Computed values

C6H14Mo2N2O8S4Zn (P21) by r2SCAN+rVV10 -> mean atoms-in-molecules (AIM) basin volume for N 11.6 Å^3, mean atoms-in-molecules (AIM) basin volume for H 3.9 Å^3, mean atoms-in-molecules (AIM) basin volume for Zn 11.2 Å^3, mean atoms-in-molecules (AIM) basin volume for Mo 11.5 Å^3, mean atoms-in-molecules (AIM) basin volume for C 6.9 Å^3, mean atoms-in-molecules (AIM) basin volume for O 16.0 Å^3
Mg7In12Ga (R-3) by r²SCAN -> indium 5s occupation number per atom 1.4, In 5s-band center vs. EF (occupied states) -5.06 eV, indium 5p occupation number per atom 2.2, In 5p-band center vs. EF (occupied states) -3.20 eV, gallium 4s occupation number per atom 1.6, Ga 4s-band center vs. EF (occupied states) -5.68 eV
CsRaSiO3(OH) (P21) by r²SCAN -> mean atoms-in-molecules (AIM) basin volume for Cs 32.4 Å^3, mean atoms-in-molecules (AIM) basin volume for Ra 29.9 Å^3, mean atoms-in-molecules (AIM) basin volume for H 1.7 Å^3, mean atoms-in-molecules (AIM) basin volume for Si 3.0 Å^3, mean atoms-in-molecules (AIM) basin volume for O 17.8 Å^3
Au2SnSb (P4/mmm) by r²SCAN -> antimony 5s occupation number per atom 1.8, Sb 5s-band center vs. EF (occupied states) -9.25 eV, antimony 5p occupation number per atom 3.4, Sb 5p-band center vs. EF (occupied states) -3.45 eV
Li2PtCl6 (Pnnm) by r²SCAN -> platinum 5d occupation number per atom 8.0, mean energy of the filled platinum 5d states measured from the valence band edge -3.38 eV, chlorine 3p occupation number per atom 5.4, mean energy of the filled chlorine 3p states measured from the valence band edge -1.89 eV
Rb2NaUCl6 (P21/c) by r2SCAN+U -> average volume per atom 31.4 Å³/atom
HoMoO4F (P21/c) by r²SCAN -> me*[100] 2.5 mₑ, out-of-plane (⊥ ab) electron effective mass m* 3.1 mₑ, electron effective mass along the b axis 20 mₑ
BaAu (Cmcm) by r²SCAN -> DOS at EF 0.74 per eV per atom
Ca2ScSbO6 (P21/c) by r²SCAN -> computed band gap Eg 4.60 eV
K3NaCu2P2 (Pm) by r²SCAN -> mean atoms-in-molecules (AIM) charge on K 0.74 e, mean atoms-in-molecules (AIM) charge on Na 0.81 e, mean atoms-in-molecules (AIM) charge on Cu -0.11 e, mean atoms-in-molecules (AIM) charge on P -1.40 e
Cu2Au3Ge (P4/mmm) by r²SCAN -> reflectivity (450 nm) 61 %, reflectivity (550 nm) 69 %, reflectivity (633 nm) 73 %, reflectivity (650 nm) 75 %
K2PdBr4F2 (C2/m) by r2SCAN+rVV10 -> mean atoms-in-molecules (AIM) charge on K 0.87 e, mean atoms-in-molecules (AIM) charge on Pd 1.10 e, mean atoms-in-molecules (AIM) charge on Br -0.39 e, mean atoms-in-molecules (AIM) charge on F -0.64 e
Bi2MgS4 (Fd-3m) by r2SCAN+rVV10 -> average volume per atom 25.9 Å³/atom
InSiTe (R-3m) by r2SCAN+rVV10 -> zz component of the Te electric-field-gradient tensor in its principal axis system -1.07 ×10²¹ V/m², Te-site field-gradient asymmetry parameter 0.00
LiZr2N3 (Immm) by r²SCAN -> m*h,b 0.19 mₑ, mh* along a 0.87 mₑ, hole effective mass along the c axis 11 mₑ
WNi2Rh (Pmmn) by r²SCAN -> average volume per atom 12.5 Å³/atom
Ba2Zn4AlSi3 (P-4m2) by r²SCAN -> bulk elastic modulus 64 GPa
Rb2Ni2CoS4 (Fmmm) by r²SCAN -> magnetic polarization J 0.058 T
NaMnAlF6 (P-31c) by r2SCAN+U -> average volume per atom 11.6 Å³/atom
HfTiSi4 (Amm2) by r²SCAN -> zz component of the Hf electric-field-gradient tensor in its principal axis system 1.30 ×10²¹ V/m², Hf-site field-gradient asymmetry parameter 0.67, Hf quadrupolar coupling constant CQ (absolute value) 106 MHz, highest nuclear quadrupole resonance frequency of hafnium 21.6 MHz, zz component of the Ti electric-field-gradient tensor in its principal axis system -0.77 ×10²¹ V/m², Ti-site field-gradient asymmetry parameter 0.41
Y6Ru5Pd (Immm) by r²SCAN -> optical absorption per unit volume of a small spherical particle in water between 400 and 700 nm 20 μm²/μm³, optical absorption per unit volume of a small spherical particle in water between 700 and 1350 nm 7.0 μm²/μm³
BaCaAu2Ge2 (P-3m1) by r²SCAN -> optical absorption per unit volume of a small spherical particle in water between 400 and 700 nm 16 μm²/μm³, optical absorption per unit volume of a small spherical particle in water between 700 and 1350 nm 8.2 μm²/μm³
LiCr3Cl8 (R-3m) by r2SCAN+U+rVV10 -> magnetic moment at the Cr site 3.27 μ_B
BaMg4Sn3 (P4/mmm) by r²SCAN -> dNN(Sn–Sn) 2.88 Å, minimum Mg–Sn interatomic distance 2.91 Å, minimum Ba–Sn interatomic distance 3.75 Å